First-principles data

amorphous SiO2 film surface with an areal OH density of 4.1/nm², reaction O-H* + Si2Cl6 → O-Si(SiCl3)Cl2* + HCl, 1.45 nm² periodic slab model; ωB97M-V//r²SCAN+rVV10 with a CCSD(T) cluster correction (remark: r2SCAN+rVV10 missed its lab check on barriers; one patch of a glass that a learned potential made; the saddle may be that of another motion; the slab has a lower form); transition-state energy (relative to the separated reactants) 0.14 eV